[DFT-r2SCAN] monoclinic C2Li2O4 (P2_1/c): density-of-states mass of conduction electrons = 7.3 m_e, effective conduction band density of states (300 K) = 5e+20 cm^-3, gap to the next-higher conduction band = 0.00 eV, hole effective mass m_h* = 4.1 m_e, effective hole mass for density of states calculations = 17 m_e, hole effective density of states (Nv) at room temperature = 1.7e+21 cm^-3
[DFT-r2SCAN] tetragonal GaIn3Pd4Sr2 (P-4m2): Fermi-level DOS projected onto Sr 4d orbitals (per eV per Sr atom) = 0.45, Fermi-level DOS projected onto Pd 4d orbitals (per eV per Pd atom) = 0.21, Fermi-level DOS projected onto In 5s orbitals (per eV per In atom) = 0.080, Fermi-level DOS projected onto In 5p orbitals (per eV per In atom) = 0.56, Fermi-level DOS projected onto Ga 4s orbitals (per eV per Ga atom) = 0.050, Fermi-level DOS projected onto Ga 4p orbitals (per eV per Ga atom) = 0.60